Relaxed structures from a DFT study of these cases:
- an N dangling bond (backed by two Ga and one Al) with added F near the interface of Si3N4 on the polar faces of Al0.25Ga0.75N
- an N dangling bond (backed by two Ga and one Al) near the interface of Si3N4 on the polar faces of Al0.25Ga0.75N

They can include metastable forms and reference structures, such as a clean host or a free molecule. Learned potentials proposed many of the starting structures, and made any amorphous part.

A periodic cell (Al20FGa55H20N146Si50, charge -2), relaxed in r2SCAN:
292
Lattice="11.4786 0 0 -0.4415 11.4701 0 -0.3003 -0.2072 23.7841" pbc="T T T"
H 7.256 10.302 0.023
N 10.204 1.21 0.476
N 0.046 6.629 0.548
N 9.175 4.422 0.69
N 7.004 1.987 0.811
N 3.828 2.705 0.848
N 0.753 3.525 0.842
N 6.085 5.018 0.798
N 8.313 7.377 0.933
N 10.549 9.693 0.853
N 4.343 11.119 0.858
N 1.643 0.412 0.997
N 3.1 5.803 0.976
N 2.039 8.887 0.996
N 7.469 10.429 1.004
Ga 8.746 2.508 1.249
Ga 10.143 7.86 1.343
Al 9.235 10.978 1.318
Ga 6.532 0.278 1.44
Al 0.413 1.682 1.362
Ga 5.687 3.181 1.412
Ga 10.955 4.877 1.404
Ga 1.794 7.036 1.434
Ga 3.388 0.877 1.462
Ga 2.592 4.093 1.466
Ga 7.821 5.586 1.46
Al 4.761 6.279 1.526
N 5.253 8.018 1.503
Ga 3.906 9.318 1.504
Al 0.813 10.197 1.49
Ga 6.985 8.639 1.583
N 9.23 10.952 3.244
N 0.353 1.759 3.285
N 8.795 2.516 3.269
N 10.963 4.844 3.322
N 10.12 7.835 3.309
N 6.538 0.201 3.403
N 3.484 0.964 3.42
N 5.668 3.291 3.38
N 2.561 4.037 3.424
N 7.822 5.542 3.389
N 1.737 7.094 3.433
N 0.829 10.089 3.391
N 4.785 6.205 3.473
N 7.047 8.638 3.524
N 3.835 9.372 3.502
Al 5.216 8.062 3.753
Ga 1.684 0.452 3.933
Ga 10.099 1.243 3.949
Ga 7.002 1.997 3.939
Ga 10.525 9.649 3.95
Ga 3.901 2.751 4.001
Ga 0.799 3.513 3.974
Ga 9.2 4.286 3.957
Al 6.086 5.021 4.007
Al 3.032 5.796 3.974
Ga -0.03 6.603 4.011
Ga 8.351 7.338 4
Al 2.126 8.862 4.024
Ga 7.468 10.441 3.996
Ga 4.339 11.141 4.047
N 5.194 8.116 5.815
N 1.691 0.459 5.917
N 10.099 1.221 5.911
N 6.992 1.952 5.923
N 0.772 3.536 5.939
N 9.258 4.288 5.915
N 6.123 5.018 5.894
N 2.982 5.825 5.896
N 8.347 7.339 5.943
N 2.143 8.841 5.933
N 10.525 9.645 5.907
N 3.895 2.747 5.953
N -0.038 6.547 5.968
N 7.425 10.461 5.956
N 4.372 11.136 6.014
Al 6.547 0.209 6.54
Ga 8.762 2.491 6.517
Ga 5.67 3.247 6.546
Ga 2.569 4.04 6.539
Al 10.982 4.793 6.532
Ga 7.88 5.545 6.507
Ga 4.784 6.336 6.467
Al 1.715 7.086 6.504
Ga 10.111 7.866 6.545
Ga 6.951 8.626 6.451
Al 3.908 9.343 6.469
Ga 3.456 0.956 6.568
Ga 0.384 1.732 6.567
Ga 0.828 10.14 6.553
Ga 9.206 10.911 6.556
N 10.993 4.78 8.432
N 7.831 5.542 8.448
N 1.723 7.085 8.396
N 6.944 8.616 8.431
N 3.927 9.317 8.392
N 6.538 0.211 8.45
N 3.421 0.994 8.54
N 0.417 1.694 8.545
N 8.759 2.494 8.467
N 5.63 3.272 8.509
N 2.61 3.994 8.504
N 4.83 6.308 8.463
N 10.11 7.905 8.491
N 0.846 10.188 8.535
N 9.215 10.909 8.511
Ga 9.2 4.303 9.031
Al 6.104 5.028 9.039
Ga -0.038 6.594 9.029
Ga 8.309 7.357 9.001
Al 5.224 8.08 9.005
Ga 4.308 11.118 9.047
Ga 10.088 1.228 9.115
Ga 6.981 1.99 9.095
Al 3.899 2.746 9.11
Ga 0.843 3.509 9.14
Ga 3.03 5.808 9.077
Ga 2.162 8.851 9.093
Ga 7.425 10.392 9.069
Al 1.719 0.447 9.173
Ga 10.563 9.686 9.191
N 6.128 4.995 10.939
N 8.344 7.375 10.916
N 5.211 8.079 10.901
N 3.903 2.757 11.012
N 9.196 4.305 10.956
N 2.966 5.834 11.033
N -0.017 6.632 10.953
N 7.431 10.402 11.04
N 4.261 11.039 10.998
N 1.689 0.45 11.102
N 10.07 1.289 11.061
N 7.041 1.974 11.069
N 0.818 3.487 11.143
N 2.182 8.798 11.07
N 10.56 9.748 11.213
Ga 10.968 4.859 11.526
Ga 4.784 6.267 11.544
Ga 6.981 8.588 11.548
Ga 6.464 0.157 11.576
Al 8.787 2.572 11.576
Ga 5.672 3.226 11.628
Ga 7.86 5.614 11.57
Ga 10.098 7.893 11.592
Al 3.93 9.259 11.59
Ga 3.481 0.959 11.708
Al 0.352 1.7 11.658
Al 1.672 7.065 11.664
Ga 2.605 4.054 11.783
Ga 9.13 11.016 11.75
Ga 0.948 10.108 11.857
H 0.223 1.508 13.235
H 3.742 1.121 13.289
N 6.091 0.004 13.408
N 8.945 2.941 13.38
N 5.004 6.105 13.444
N 6.979 8.272 13.434
N 10.793 5.194 13.45
N 8.074 5.763 13.487
N 1.393 7.15 13.536
N 9.993 7.808 13.485
N 4.061 8.689 13.539
N 5.573 3.143 13.721
N 2.945 4.28 13.657
N 9.022 -0.008 13.792
N 1.582 9.832 13.793
H 6.545 3.394 13.94
H -0.017 4.529 13.873
Si 9.147 4.56 13.928
H 4.266 9.623 13.933
Si 8.395 7.407 13.992
Si 5.489 7.612 14.031
Si -0.213 6.835 14.107
Si 4.549 4.657 14.21
H 0.443 2.656 14.293
Si 2.387 8.341 14.297
H 9.324 10.97 14.347
Si 5.597 1.339 14.434
Si 6.954 11.181 14.469
Si 8.84 1.715 14.554
N 0.55 3.39 15.006
N 7.259 1.382 15.123
Si 2.175 3.896 15.125
Si 0.901 10.616 15.079
N 1.535 0.816 15.355
N 10.675 10.66 15.499
N 9.193 4.315 15.596
N 3.383 2.741 15.694
N 5.69 7.645 15.74
N 8.465 7.849 15.693
N 4.663 0.467 15.761
N 10.095 1.834 15.753
N 6.583 10.167 15.76
N 4.705 4.84 15.938
N -0.384 6.778 15.855
Si 10.608 3.454 16.026
N 2.812 8.036 15.979
Si -0.092 0.815 16.12
Si 3.029 1.184 16.137
H 9.033 5.107 16.204
N 1.951 5.239 16.259
Si 7.037 8.583 16.276
Si 9.805 7.575 16.733
Si 4.375 7.915 16.739
N 1.286 10.025 16.703
Si 4.554 3.345 16.83
Si 5.277 10.866 16.77
H 6.458 2.085 16.876
Si 0.492 5.737 17.003
Si 3.445 5.377 17.07
Si -0.364 10.2 17.121
Si 2.502 9.151 17.4
N 4.244 9.571 17.356
N 5.747 2.395 17.543
N 11.059 4.206 17.464
H 6.805 6.044 17.692
N -0.141 0.317 17.833
N 2.606 1.369 17.776
N 10.301 8.914 17.756
N 9.39 6.431 17.925
N 4.054 6.696 17.942
N 6.898 0.138 17.977
N 7.098 8.766 17.98
N 3.521 3.983 18.06
H 2.083 0.621 18.202
N 0.589 6.725 18.429
H 8.743 2.137 18.488
Si 7.924 5.995 18.646
Si 7.394 10.367 18.691
Si 2.709 2.714 18.834
Si 10.051 3.887 18.913
Si 5.97 1.319 18.977
N 9.644 2.205 18.954
N 2.047 8.833 19.088
N 8.35 4.438 19.202
Si 10.556 6.504 19.219
Si 10.372 0.689 19.264
N 8.991 10.677 19.319
Si 10.1 9.294 19.46
Si 6.505 8.132 19.559
N 5.045 0.034 19.721
Si 4.284 6.297 19.683
N 1.296 3.057 19.806
Si 1.593 7.273 19.768
N 10.917 4.978 19.934
N 5.406 4.899 20.038
N 3.788 2.265 20.055
N 2.561 5.877 20.109
N 7.502 6.869 20.094
N 9.895 7.775 20.146
N 4.902 7.942 20.084
N 6.675 9.767 20.128
N 6.42 2.505 20.21
N 2.087 0.367 20.262
Si 7.094 4.083 20.31
Si 1.691 10.114 20.272
N -0.037 9.898 20.382
Si 1.125 4.667 20.466
Si 4.891 3.336 20.633
Si 4.842 9.855 20.557
Si 3.761 0.6 20.685
Si 1.122 1.625 20.887
H -0.388 10.7 20.921
N 10.981 0.954 20.98
N 3.176 10.119 21.176
Si 8.699 7.394 21.321
N 0.702 7.382 21.395
H 0.168 8.249 21.356
Si 7.256 10.126 21.753
N 8.383 0.311 21.991
N 7.345 4.346 22.047
N 8.225 8.783 22.146
N 0.778 4.84 22.181
N 9.553 6.05 22.216
N 5.557 10.253 22.167
H 7.569 0.844 22.321
N 4.538 3.587 22.298
N 4 0.825 22.384
Si 9.81 1.276 22.369
N 1.655 2.289 22.391
N 10.109 3.054 22.38
H 5.42 6.125 22.429
Si -0.153 6.255 22.511
Si 8.955 4.423 22.7
Si 5.744 4.745 22.832
Si 3.436 2.339 22.907
Si 0.379 3.356 22.901
Si 4.018 10.635 22.863
F 3.631 8.987 23.176
H 10.227 9.47 23.612
H 7.938 7.322 23.708
H 1.826 8.662 23.765

A periodic cell (Al20FGa55H20N146Si50, charge +2), relaxed in r2SCAN:
292
Lattice="11.4786 0 0 -0.4415 11.4701 0 -0.3003 -0.2072 23.7841" pbc="T T T"
H 7.232 10.324 0.001
N 10.191 1.202 0.465
N 0.035 6.633 0.536
N 9.169 4.408 0.673
N 6.982 1.979 0.782
N 3.826 2.716 0.828
N 0.741 3.521 0.835
N 6.08 5.024 0.759
N 2.116 8.899 0.837
N 10.549 9.681 0.806
N 4.296 11.074 0.771
N 8.288 7.367 0.901
N 1.629 0.42 0.955
N 3.078 5.793 0.97
N 5.194 8.038 1.01
N 7.452 10.425 0.982
Ga 8.735 2.499 1.241
Ga 10.125 7.858 1.325
Al 9.236 10.969 1.299
Ga 6.527 0.276 1.427
Ga 3.362 0.899 1.44
Al 0.383 1.686 1.356
Ga 5.681 3.186 1.401
Ga 10.941 4.872 1.401
Ga 7.827 5.569 1.444
Ga 1.771 7.058 1.383
Al 0.82 10.179 1.407
Ga 2.557 4.071 1.466
Al 4.754 6.225 1.475
Ga 7 8.642 1.531
Ga 3.854 9.366 1.543
N 8.781 2.513 3.244
N 9.212 10.935 3.217
N 0.349 1.751 3.265
N 10.956 4.843 3.308
N 10.089 7.841 3.281
N 0.849 10.077 3.314
N 6.515 0.206 3.368
N 3.478 0.955 3.38
N 5.652 3.318 3.354
N 2.565 4.056 3.405
N 7.814 5.544 3.362
N 4.808 6.32 3.379
N 1.727 7.112 3.369
N 6.929 8.609 3.436
N 3.878 9.329 3.45
Ga 1.673 0.444 3.927
Ga 10.085 1.236 3.937
Ga 6.991 2.011 3.934
Al 3.025 5.826 3.942
Ga 10.531 9.649 3.924
Ga 3.894 2.753 3.993
Ga 0.791 3.514 3.97
Ga 9.192 4.284 3.95
Al 6.082 5.05 3.981
Ga -0.049 6.607 3.991
Ga 8.32 7.339 3.973
Al 5.202 8.078 4.022
Al 2.118 8.858 4.009
Ga 7.443 10.433 3.966
Ga 4.335 11.153 4.049
N 1.685 0.458 5.893
N 10.089 1.225 5.888
N 6.98 1.956 5.901
N 3.886 2.749 5.931
N 0.767 3.541 5.92
N 9.244 4.298 5.897
N 6.098 5.04 5.862
N 2.987 5.841 5.857
N -0.04 6.557 5.939
N 8.326 7.358 5.906
N 5.182 8.126 5.896
N 2.15 8.85 5.904
N 10.527 9.65 5.874
N 7.412 10.452 5.915
N 4.359 11.131 5.992
Al 6.541 0.211 6.532
Ga 8.755 2.497 6.511
Ga 5.662 3.255 6.536
Ga 2.559 4.048 6.528
Al 10.973 4.8 6.52
Ga 7.867 5.556 6.496
Ga 4.766 6.316 6.522
Al 1.709 7.093 6.498
Ga 10.103 7.873 6.527
Ga 6.969 8.641 6.503
Al 3.883 9.364 6.525
Ga 9.202 10.914 6.537
Ga 3.443 0.963 6.568
Ga 0.375 1.735 6.558
Ga 0.819 10.145 6.552
N 6.532 0.212 8.436
N 10.986 4.788 8.418
N 7.821 5.551 8.431
N 1.72 7.092 8.386
N 6.94 8.622 8.446
N 3.915 9.327 8.415
N 3.416 1 8.531
N 0.412 1.698 8.531
N 8.753 2.499 8.453
N 5.625 3.28 8.495
N 2.605 4.003 8.489
N 4.82 6.312 8.481
N 10.1 7.908 8.469
N 0.84 10.191 8.526
N 9.207 10.913 8.489
Ga 9.193 4.309 9.023
Al 6.103 5.03 9.045
Ga -0.047 6.6 9.023
Ga 8.309 7.358 9.009
Al 5.217 8.089 9.025
Ga 10.083 1.233 9.107
Ga 6.978 1.994 9.086
Al 3.893 2.754 9.101
Ga 0.834 3.514 9.128
Ga 3.015 5.812 9.087
Ga 2.147 8.855 9.108
Ga 7.425 10.404 9.075
Ga 4.304 11.132 9.059
Al 1.712 0.453 9.171
Ga 10.552 9.69 9.181
N 6.126 5 10.944
N -0.022 6.64 10.949
N 8.34 7.379 10.921
N 5.208 8.084 10.916
N 3.9 2.763 11.011
N 9.19 4.31 10.95
N 2.964 5.837 11.046
N 7.431 10.406 11.038
N 4.258 11.046 11.005
N 1.688 0.456 11.107
N 10.068 1.295 11.055
N 7.036 1.976 11.063
N 0.816 3.496 11.137
N 2.175 8.802 11.08
N 10.555 9.752 11.206
Ga 10.96 4.866 11.517
Ga 4.785 6.272 11.543
Ga 6.466 0.159 11.571
Al 8.783 2.576 11.574
Ga 5.674 3.228 11.614
Ga 7.86 5.619 11.568
Ga 10.094 7.9 11.589
Ga 6.981 8.596 11.553
Al 3.923 9.265 11.595
Ga 3.481 0.963 11.705
Al 0.347 1.708 11.658
Al 1.664 7.068 11.665
Ga 9.13 11.023 11.743
Ga 2.602 4.052 11.761
Ga 0.936 10.114 11.851
H 0.223 1.531 13.241
H 3.787 1.141 13.296
N 6.098 -0.012 13.407
N 8.929 2.947 13.384
N 10.78 5.201 13.449
N 6.972 8.287 13.448
N 8.062 5.775 13.495
N 5.006 6.106 13.454
N 9.985 7.808 13.489
N 1.397 7.133 13.551
N 4.051 8.687 13.555
N 5.58 3.14 13.733
N 2.97 4.276 13.676
N 9.023 -0.006 13.796
N 1.562 9.815 13.812
H 6.559 3.377 13.937
H -0.033 4.531 13.861
Si 9.137 4.564 13.932
H 4.254 9.624 13.943
Si 8.386 7.42 14.004
Si 5.484 7.628 14.04
Si -0.222 6.833 14.114
Si 4.592 4.649 14.222
H 0.442 2.666 14.29
Si 2.38 8.339 14.308
H 9.324 10.968 14.343
Si 5.6 1.329 14.409
Si 6.961 11.173 14.47
Si 8.834 1.715 14.554
N 0.541 3.403 15.006
N 7.251 1.374 15.126
Si 2.146 3.931 15.141
Si 0.885 10.596 15.101
N 1.522 0.802 15.362
N 10.662 10.65 15.527
N 9.19 4.329 15.604
N 3.335 2.769 15.72
N 8.462 7.859 15.711
N 4.652 0.482 15.753
N 10.086 1.842 15.765
N 5.685 7.651 15.753
N 6.579 10.173 15.778
N -0.384 6.797 15.869
Si 10.6 3.464 16.029
N 4.723 4.839 15.951
N 2.808 8.043 16.006
Si -0.111 0.811 16.125
Si 3.017 1.177 16.119
H 9.028 5.126 16.204
N 1.953 5.275 16.259
Si 7.033 8.587 16.29
Si 9.802 7.589 16.748
Si 4.374 7.93 16.75
N 1.276 10.021 16.742
Si 4.549 3.354 16.839
Si 5.271 10.877 16.762
H 6.428 2.066 16.912
Si 0.487 5.761 17.01
Si 3.453 5.407 17.061
Si -0.373 10.203 17.147
N 4.23 9.589 17.36
N 11.072 4.216 17.468
Si 2.497 9.168 17.452
N 5.688 2.349 17.564
H 6.812 6.046 17.692
N 2.585 1.36 17.77
N 10.296 8.92 17.792
N -0.14 0.323 17.855
N 9.401 6.443 17.949
N 6.85 0.121 18.017
N 3.495 4.005 18.047
N 4.061 6.711 17.957
N 7.08 8.769 18.001
H 1.949 0.657 18.125
N 0.605 6.751 18.447
H 8.752 2.143 18.495
Si 7.93 5.991 18.648
Si 7.373 10.363 18.724
Si 2.668 2.73 18.792
Si 10.064 3.888 18.908
Si 5.91 1.27 19.001
N 9.646 2.21 18.976
N 8.363 4.431 19.195
Si 10.569 6.517 19.232
N 2.109 8.85 19.182
Si 10.364 0.691 19.274
N 8.979 10.679 19.35
Si 10.107 9.309 19.49
Si 6.506 8.135 19.569
Si 4.284 6.289 19.685
N 4.977 -0.063 19.791
N 1.304 3.033 19.824
Si 1.61 7.271 19.793
N 10.941 4.982 19.932
N 3.822 2.297 19.958
N 5.431 4.902 19.996
N 2.57 5.864 20.126
N 7.508 6.873 20.101
N 4.9 7.934 20.121
N 6.4 2.476 20.206
N 9.895 7.781 20.175
N 6.649 9.762 20.165
N 2.139 0.326 20.343
Si 7.124 4.035 20.292
N -0.027 9.889 20.447
Si 1.721 10.071 20.425
Si 1.138 4.659 20.476
Si 3.773 0.738 20.644
Si 4.894 3.373 20.6
Si 4.794 9.751 20.657
Si 1.125 1.597 20.906
N 10.989 0.937 20.992
H -0.391 10.696 20.974
Si 8.691 7.384 21.336
N 0.69 7.369 21.401
H 0.168 8.245 21.373
N 3.144 9.896 21.512
Si 7.266 10.123 21.762
N 8.373 0.307 21.994
N 7.359 4.29 22.026
N 0.781 4.835 22.187
N 9.545 6.031 22.211
N 8.212 8.77 22.17
N 5.547 10.229 22.229
H 7.566 0.846 22.331
N 4.062 0.945 22.323
N 4.507 3.642 22.255
H 5.525 6.105 22.337
Si 9.809 1.265 22.369
N 1.663 2.294 22.394
N 10.117 3.042 22.369
Si -0.166 6.243 22.506
Si 8.96 4.4 22.686
Si 5.774 4.738 22.788
Si 4.053 10.833 22.806
Si 3.421 2.414 22.892
Si 0.368 3.353 22.896
F 4.7 7.855 23.341
H 1.924 8.67 23.602
H 10.192 9.447 23.566
H 7.927 7.309 23.675

A periodic cell (Al20FGa55H20N146Si50, charge -1, net moment 1 μB), relaxed in r2SCAN:
292
Lattice="11.4786 0 0 -0.4415 11.4701 0 -0.3003 -0.2072 23.7841" pbc="T T T"
H 7.24 10.327 0.014
N 10.201 1.21 0.476
N 0.043 6.628 0.545
N 9.176 4.417 0.683
N 7.003 1.985 0.807
N 3.827 2.704 0.842
N 0.751 3.523 0.837
N 6.089 5.012 0.786
N 10.546 9.691 0.842
N 8.313 7.372 0.922
N 4.334 11.107 0.852
N 1.638 0.412 0.989
N 3.089 5.799 0.978
N 2.042 8.888 0.983
N 7.462 10.431 0.996
Ga 8.748 2.504 1.239
N 5.263 8.008 1.238
Ga 10.147 7.858 1.331
Al 9.236 10.981 1.307
Ga 6.523 0.284 1.433
Ga 3.38 0.88 1.449
Al 0.407 1.682 1.356
Ga 5.683 3.175 1.399
Ga 10.953 4.873 1.396
Ga 7.83 5.575 1.447
Ga 1.779 7.036 1.423
Ga 2.581 4.079 1.455
Al 4.757 6.228 1.48
Ga 3.88 9.335 1.507
Al 0.808 10.199 1.478
Ga 7.018 8.647 1.556
N 9.219 10.943 3.235
N 0.351 1.761 3.28
N 8.791 2.519 3.26
N 10.963 4.847 3.314
N 10.103 7.842 3.3
N 6.531 0.209 3.394
N 3.485 0.957 3.409
N 5.659 3.315 3.368
N 2.571 4.049 3.414
N 7.824 5.547 3.376
N 4.816 6.302 3.416
N 1.729 7.101 3.418
N 0.839 10.087 3.379
N 6.966 8.62 3.481
N 3.878 9.329 3.479
Ga 1.681 0.455 3.931
Ga 10.095 1.244 3.944
Ga 6.998 2.012 3.932
Al 3.033 5.816 3.945
Ga 10.529 9.652 3.945
Ga 3.9 2.75 3.996
Ga 0.801 3.519 3.969
Ga 9.202 4.286 3.952
Al 6.091 5.044 3.987
Ga -0.041 6.606 4.005
Ga 8.336 7.338 3.984
Al 5.209 8.079 4.002
Al 2.127 8.858 4.017
Ga 7.454 10.444 3.981
Ga 4.341 11.143 4.043
N 1.69 0.463 5.909
N 10.096 1.225 5.901
N 6.989 1.957 5.912
N 3.894 2.749 5.943
N 0.773 3.542 5.929
N 9.253 4.297 5.907
N 6.111 5.035 5.873
N 2.995 5.836 5.87
N 8.337 7.354 5.923
N 5.193 8.123 5.897
N 2.154 8.848 5.922
N 10.526 9.649 5.898
N 7.421 10.455 5.936
N -0.037 6.554 5.958
N 4.369 11.131 6.003
Al 6.545 0.213 6.536
Ga 8.76 2.497 6.514
Ga 5.669 3.253 6.54
Ga 2.568 4.045 6.532
Al 10.981 4.798 6.528
Ga 7.875 5.552 6.502
Ga 4.776 6.316 6.516
Al 1.717 7.09 6.498
Ga 10.111 7.87 6.541
Ga 6.974 8.639 6.502
Al 3.893 9.362 6.518
Ga 3.452 0.962 6.569
Ga 0.382 1.737 6.564
Ga 0.826 10.145 6.553
Ga 9.207 10.916 6.551
N 6.538 0.213 8.442
N 10.992 4.784 8.424
N 7.828 5.548 8.438
N 1.726 7.089 8.388
N 3.923 9.324 8.413
N 3.421 0.998 8.534
N 0.416 1.697 8.537
N 8.758 2.498 8.459
N 5.631 3.279 8.499
N 2.611 4 8.493
N 4.829 6.309 8.479
N 10.107 7.907 8.482
N 6.946 8.621 8.45
N 0.845 10.189 8.529
N 9.212 10.912 8.502
Ga 9.2 4.307 9.03
Ga -0.038 6.597 9.028
Ga 8.315 7.355 9.014
Al 5.223 8.085 9.026
Ga 10.088 1.232 9.113
Ga 6.981 1.994 9.094
Al 3.899 2.751 9.109
Ga 0.842 3.512 9.138
Al 6.107 5.027 9.051
Ga 3.023 5.809 9.09
Ga 2.155 8.853 9.108
Ga 7.428 10.403 9.084
Ga 4.309 11.129 9.063
Al 1.718 0.45 9.172
Ga 10.56 9.69 9.193
N 6.131 4.995 10.944
N -0.015 6.635 10.949
N 8.346 7.375 10.922
N 5.212 8.081 10.912
N 3.904 2.76 11.008
N 9.196 4.308 10.951
N 2.967 5.835 11.037
N 7.432 10.406 11.045
N 4.263 11.044 11.004
N 1.688 0.45 11.096
N 10.07 1.29 11.056
N 7.041 1.977 11.064
N 0.82 3.489 11.137
N 2.182 8.799 11.074
N 10.56 9.75 11.21
Ga 10.969 4.86 11.526
Ga 6.465 0.163 11.584
Al 8.788 2.574 11.576
Ga 5.671 3.225 11.634
Ga 7.862 5.614 11.579
Ga 4.785 6.267 11.553
Ga 10.102 7.895 11.597
Ga 6.984 8.59 11.557
Al 3.93 9.262 11.601
Ga 3.477 0.962 11.713
Al 0.352 1.701 11.656
Al 1.672 7.065 11.67
Ga 2.605 4.053 11.788
Ga 9.132 11.02 11.759
Ga 0.948 10.111 11.863
H 0.225 1.505 13.233
H 3.717 1.118 13.288
N 6.095 0.009 13.413
N 8.947 2.941 13.379
N 10.797 5.193 13.449
N 5.008 6.104 13.448
N 6.982 8.271 13.439
N 8.077 5.762 13.491
N 1.396 7.147 13.539
N 9.997 7.808 13.487
N 4.064 8.689 13.544
N 5.578 3.141 13.724
N 2.95 4.278 13.659
N 9.028 -0.009 13.792
N 1.584 9.83 13.793
H 6.55 3.394 13.939
H -0.014 4.527 13.872
Si 9.15 4.559 13.931
H 4.267 9.622 13.943
Si 8.399 7.407 13.996
Si 5.492 7.612 14.036
Si -0.209 6.833 14.11
Si 4.554 4.655 14.214
H 0.448 2.654 14.294
Si 2.389 8.339 14.302
H 9.329 10.969 14.348
Si 5.611 1.342 14.445
Si 6.961 11.18 14.472
Si 8.847 1.716 14.556
N 0.554 3.39 15.005
N 7.269 1.381 15.13
Si 2.179 3.894 15.127
Si 0.904 10.615 15.081
N 1.539 0.814 15.357
N 10.678 10.658 15.5
N 9.198 4.313 15.598
N 3.387 2.739 15.698
N 5.694 7.643 15.743
N 8.47 7.847 15.696
N 4.669 0.466 15.763
N 10.101 1.834 15.755
N 6.588 10.165 15.762
N 4.711 4.837 15.942
N -0.379 6.776 15.857
Si 10.614 3.454 16.027
N 2.815 8.034 15.984
Si -0.087 0.813 16.12
Si 3.034 1.182 16.138
H 9.037 5.106 16.206
N 1.957 5.237 16.262
Si 7.041 8.581 16.276
Si 9.809 7.573 16.734
Si 4.379 7.913 16.742
N 1.289 10.023 16.706
Si 4.558 3.342 16.834
Si 5.281 10.862 16.77
H 6.464 2.082 16.885
Si 0.498 5.736 17.004
Si 3.45 5.375 17.072
Si -0.361 10.198 17.121
Si 2.506 9.152 17.403
N 4.248 9.569 17.359
N 5.748 2.389 17.55
N 11.065 4.205 17.466
H 6.807 6.041 17.692
N -0.137 0.315 17.834
N 2.613 1.362 17.779
N 10.306 8.912 17.759
N 9.395 6.429 17.927
N 4.059 6.694 17.946
N 6.899 0.131 17.982
N 7.102 8.762 17.981
N 3.526 3.981 18.065
H 2.087 0.615 18.203
N 0.594 6.724 18.432
H 8.753 2.134 18.476
Si 7.928 5.992 18.644
Si 7.399 10.362 18.691
Si 2.711 2.71 18.832
Si 10.057 3.884 18.911
Si 5.971 1.308 18.979
N 9.646 2.202 18.957
N 2.058 8.834 19.098
N 8.354 4.434 19.2
Si 10.56 6.502 19.218
Si 10.374 0.685 19.26
N 8.995 10.673 19.323
Si 10.106 9.292 19.461
Si 6.51 8.127 19.555
N 5.043 0.02 19.73
Si 4.285 6.294 19.683
N 1.299 3.052 19.806
Si 1.598 7.272 19.768
N 10.921 4.976 19.936
N 5.411 4.897 20.045
N 3.788 2.261 20.059
N 2.565 5.874 20.114
N 7.505 6.864 20.095
N 9.899 7.772 20.149
N 4.907 7.941 20.089
N 6.679 9.761 20.129
N 6.42 2.497 20.212
N 2.096 0.357 20.272
Si 7.097 4.074 20.301
Si 1.695 10.106 20.285
N -0.033 9.893 20.391
Si 1.13 4.664 20.462
Si 4.893 3.333 20.628
Si 4.846 9.84 20.559
Si 3.766 0.603 20.689
Si 1.127 1.62 20.884
H -0.385 10.697 20.925
N 10.986 0.951 20.979
N 3.178 10.099 21.21
Si 8.701 7.39 21.316
N 0.707 7.381 21.4
H 0.171 8.248 21.358
Si 7.264 10.118 21.748
N 8.387 0.303 21.99
N 7.348 4.34 22.043
N 0.782 4.838 22.18
N 9.554 6.046 22.216
N 8.225 8.772 22.157
N 5.567 10.245 22.174
H 7.57 0.842 22.298
N 4.538 3.587 22.296
N 4.011 0.823 22.388
Si 9.814 1.272 22.355
N 1.658 2.285 22.391
N 10.112 3.05 22.377
H 5.425 6.129 22.434
Si -0.152 6.252 22.499
Si 8.96 4.419 22.689
Si 5.753 4.738 22.811
Si 4.021 10.625 22.849
Si 3.437 2.337 22.897
Si 0.381 3.353 22.893
F 3.687 8.935 23.192
H 10.224 9.468 23.601
H 7.949 7.323 23.695
H 1.838 8.663 23.751
